When the etch step (*O)3SiCl + HCl(g) + H2O(g) → (*O)2SiCl2 + *OH + H2O(g) (HCl breaking the Si-O back bond, with H2O as the proton's relay) on Cl/α-cristobalite SiO2(101) at a coverage of 4.9 nm⁻² (computational cell spanning 1.63 nm² in the surface plane) is calculated with RPBE//r²SCAN+rVV10 (remark: r2SCAN+rVV10 missed its lab check on barriers; a better way to the gas may need less), the effective barrier (largest energy rise from an earlier to a later state along the pathway, including desorption) is 2.12 eV.

We ran HSE on Y on the Hf site in o-hafnium oxide (space group Pca21) (charge +1, spin 1, about C1 symmetry, nucleus: O with 3 Hf at 2.13 to 2.27 Å and 1 O at 2.33 Å, with the most spin) (remark: a lower, rearranged state exists; the defect's images may have set the spin's place; the electron may be partly the host's own) and found that its p-orbital spin population in the atom's PAW sphere is 0.491 electrons.

We ran HSE06 on r²SCAN geometries on an O atom (bonded to 1 In, 1 Ga and 2 Zn; to 1 In, 1 Ga and 1 Zn without the defect; 2.50 Å from the defect) at an O vacancy (charge +2; the missing O was bonded to 4 Zn; nearest metals Zn at 2.0 Å, Zn at 2.1 Å, Zn at 2.1 Å, Zn at 2.3 Å and Ga at 3.3 Å) in amorphous In-Ga-Zn-O (In:Ga:Zn = 5:1:6) (remark: such values missed their lab check; a learned potential made the glass) and found that its oxygen-17 quadrupolar coupling C_Q is -2.62 MHz.

When a perovskite superlattice with SrZrO3 and BaZrO3 layered parallel to the (110) plane (1/1 cation-plane stacking, stress-free, P42/nmc, pseudocubic a ≤ b) is calculated with GGA-PBEsol (remark: the same calculation in r2SCAN+rVV10 missed its lab check; functionals disagree on whether it's polar; its symmetry isn't settled), the soft-mode frequency along the a axis is 116 cm^-1, the b-axis soft-mode frequency is 116 cm^-1, the soft phonon frequency for polarization along c is -9 cm^-1, the proportion of the ionic dielectric response along a arising from the soft phonon is 0.15, the proportion of the ionic dielectric response along b arising from the soft phonon is 0.15 and the soft-mode dielectric strength normalised to the sum over all polar phonons (E ∥ c) is 0.97.

When an isolated Co adatom on Ru(0001) whose top layer contains Bi at a fraction of 1/4 is calculated with transition-state theory on PBEsol (remark: not checked against measurements; the adatom is metastable, as it's lower once it enters or rearranges the surface; the clean slab's structure differs between functionals; the added element's arrangement is assumed; the prefactor is assumed, and may be tenfold off), the k_ex per path, adatom ↔ surface atom (T = 25 °C) is 0.95 s⁻¹, the k_ex per path, adatom ↔ surface atom (T = 100 °C) is 350 s⁻¹, the k_ex per path, adatom ↔ surface atom (T = 250 °C) is 290000 s⁻¹ and the k_ex per path, adatom ↔ surface atom (T = 400 °C) is 1.2e+07 s⁻¹.

We ran r²SCAN+rVV10//rev-vdW-DF2 on the reaction CH3CH2CH3* → CH3CH2CH2* + H* on Si-terminated ZrSi2(021) (axes c < a < b) (remark: the same calculation in rev-vdW-DF2 missed its lab check; the barrier may be too low, as DFT didn't follow the whole path) and found that its forward activation barrier from the adsorbed reactant is 1.35 eV and its TS energy vs. gas-phase reactant is 1.04 eV.

When the aqueous cleavage of the Si-O bond of SiH-O at a corner of the cage Si4O6, whose other corners bear H (a cluster model of hydrogen silsesquioxane) by H3PO4 (3 further explicit waters, etchant at 1 mol/L, associative path) is calculated with r²SCAN-D4/SMD//B3LYP-D4 (remark: this method missed its lab check), the ΔG(separated reactants → intermediate adduct) at 25 °C is 21.7 kJ mol⁻¹.

When Ca on Ga's site next to Cl on O's site in beta-Ga2O3 (space group C2/m) (charge +2, spin 1, on the Ga site with 4 O at a mean 1.84 Å and the O site with 3 Ga at a mean 1.91 Å, about C1 symmetry, nucleus: O with 2 Ga at 1.85 to 1.90 Å and 1 Ca at 2.15 Å, 3.83 Å from the atom with the most spin) is calculated with PBEsol on HSE06 geometries, the ¹⁷O Fermi contact term is -30.6 MHz, the axial component of the ¹⁷O hyperfine tensor, (A∥ − A_iso)/2 is -32.1 MHz, the ¹⁷O quadrupole coupling constant is 7.35 MHz and the Voronoi spin population of the atom is 0.414 electrons.

When Pd on the Mg site in rock salt magnesium oxide (charge 0, spin 1, about Oh symmetry, nucleus: O with 5 Mg at 2.04 to 2.11 Å and 1 Pd at 2.20 Å, 2.2 Å from the atom with the most spin, mean of 6 alike) is calculated with r²SCAN on HSE06 geometries (remark: in a test radical the isotropic part was over 25% off the all-electron value), the ¹⁷O Fermi contact term is -33.6 MHz and the axial component of the ¹⁷O hyperfine tensor, (A∥ − A_iso)/2 is -9.73 MHz.

We ran r²SCAN+rVV10 on a surface Si atom (bonded to 3 N, and to O of the adsorbate; 0.3 Å below the adsorbate-free surface's top heavy atom) beside intact adsorbed dicobalt hexacarbonyl tert-butylacetylene on bare β-Si3N4 (0001) surface (θ = 0.67 nm⁻²) (remark: the surface is metastable, as it has a lower form; partly dissociated, with a bond stretched by over 18%; at best metastable, as a reacted form is lower; a bond of the surface opens) and found that its minimum bond distance r_min(Si–N) is 1.70 Å, its longest Si-N bond distance is 1.74 Å and its distance from surface Si to the bonded O atom of the adsorbate is 1.65 Å.

We ran r²SCAN on an F atom in an interstitial site at the Σ5 (210) symmetric tilt grain boundary with tilt axis [001] in fluorite NiSi2 (areal solute density 1/1.30 nm⁻²) (remark: not checked against measurements; it's nearly two separate defects in one place; the cut leaves faces that lie above the crystal's plain ones) and found that its Rice-Wang change in work of separation per solute atom, solute at its most stable site on either fracture surface (negative if embrittling) is -1.82 eV and its change in the Griffith work of interfacial separation due to the solute (most stable site on either fracture surface) is -0.22 J m-2.

When N/Rh(100) with 3.5 N atoms nm⁻² adsorbed on the originally clean surface (simulation cell with a 1.15 nm² cross-section parallel to the surface) is calculated with RPBE//r²SCAN+rVV10 (remark: r2SCAN+rVV10 missed its lab check on level shifts), the Φ is 5.08 eV and the Δφ vs. the unmodified surface is 0.16 eV.